DFT results

formula & system & functional & remark & DOS at the Fermi level in cation layer 19 [per eV per cation] & DOS at the Fermi level in cation layer 20 [per eV per cation] & DOS at the Fermi level in cation layer 21 [per eV per cation] \\
\hline
P4mm BaTiO$_3$(001) ferroelectric capacitor with SrO-terminated SrRuO$_3$(001) top and bottom electrodes in short circuit & 21 cation planes thick, ending in TiO2, cubic perovskite SrRuO3 strained to fit the film, abrupt single-domain model, planes counted from the interface that the polarization points away from & r²SCAN+rVV10 & not checked against measurements & 0.0043 & 0.0012 & 0.068 \\